Crystal & Symmetry & Case & Method & Remark & Result \\
\hline
Si$_{2}$Ti & Fddd & random distribution of interstitial hydrogen, 6.2 defects per 100 lattice sites & PBEsol & - & electronic density of states at the Fermi energy, N(E$_{F}$) 0.28 states/(eV atom) \\
fluorinated β-Ga2O3(010), with 2.9 terminal F and 8.7 bridging F per nm² & - & etch step *GaF3 + HF(g) → *GaF3-F + H (on 1 O) (HF splitting its H-F bond), periodic slab with a lateral area of 1.37 nm² & r²SCAN+rVV10 & the surface is metastable, as it has a lower form & newly formed Ga–F bond distance in the product state 1.75 Å \\
H$_{2}$S on the SrO-terminated, hydroxylated tetragonal SrTiO$_{3}$(001) surface (3.3 nm⁻² OH bridging two Sr atoms, 3.3 nm⁻² lattice OH) & - & coverage 0.83 per nm², reacted: split into SH (on Sr) and H (on O), 1 S-H bond opened & RPBE-D3//r²SCAN+rVV10 & not checked against measurements; the real surface's reconstruction is left out; the surface is metastable, as it has a lower form; other products may be lower & adsorption energy of the reacted state relative to the gas-phase molecule (negative if exothermic) -1.22 eV \\
amorphous Al2O3 with 7.2 OH per nm² & - & reaction [C6H5N]H* + Mo(NMe2)4 → [C6H5N]Mo(NMe2)3* + HNMe2 (Mo(NMe2)4 = tetrakis(dimethylamido)molybdenum) at a full inhibitor layer of aniline (bound by aniline + OH* → C6H6N* + H2O; 4.5 per nm²), 1.11 nm² cell & r²SCAN+rVV10 & not checked against measurements; from a constrained structure, not a true saddle; one patch of a glass that a learned potential made; the slab has a lower form & TS energy relative to separated reactants 5.35 eV; activation energy from the adsorbed state 6.01 eV \\
Rh self-diffusion along the Σ11 (113)[1-10] symmetric tilt grain boundary in fcc Rh & - & - & RPBE & the same calculation in r2SCAN missed its lab check & Rh vacancy formation energy 1.44 eV; self-interstitial formation energy E$_{f}$^SIA of Rh 3.83 eV \\
low-density a-InGaZnO$_{4}$ model with ρ = 5.24 g·cm⁻³ & - & In atom (neighbours O at 2.03, 2.16, 2.21 and 2.24 Å; nearest metal In at 3.03 Å; 2.46 Å from the defect) at an O vacancy (charge +1; the missing O was bonded to 2 In and 2 Zn; nearest metals In at 2.2 Å, Zn at 2.4 Å, In at 2.5 Å, Zn at 2.6 Å and Ga at 3.7 Å) & LAK on r²SCAN geometries & not checked against measurements; a learned potential made the glass; the isotropic part lacks core polarization; this form is never the stable one in HSE06 & ¹¹⁵In isotropic hyperfine coupling constant 1725 MHz; ¹¹⁵In hyperfine coupling tensor principal component (smallest in magnitude) 1674 MHz; second-strongest principal hyperfine coupling to the indium-115 nucleus 1681 MHz; largest-magnitude eigenvalue of the In-115 hyperfine matrix 1819 MHz \\
interstitial H at the Σ5 (310)[001] symmetric tilt grain boundary in θ-CuAl2 & - & one solute atom per 0.91 nm² & r2SCAN & not checked against measurements & change in ideal work of separation per segregant atom, Rice-Wang thermodynamic model, segregant at its most favourable site on either fracture surface (negative if embrittling) -0.78 eV; segregation-induced change in ideal work of fracture per unit area, solute at its most stable site on either fracture surface -0.14 J/m2; ΔE$_{seg}$,surf vs interstitial site in bulk CuAl$_{2}$, most stable site on either fracture surface, negative if bound -0.75 eV \\
amorphous In-Ga-Zn-O (In:Ga:Zn = 4:2:3) & - & O atom (bonded to 1 In, 1 Ga and 1 Zn; 3.35 Å from the defect) at interstitial H (charge -1; as H on metal; nearest metals Zn at 1.6 Å, Zn at 2.0 Å, Ga at 2.5 Å, In at 3.2 Å and In at 3.2 Å) & LAK on r²SCAN geometries & such values missed their lab check; a learned potential made the glass; usually not the lowest form at this charge & oxygen-17 quadrupolar coupling C_Q 5.46 MHz \\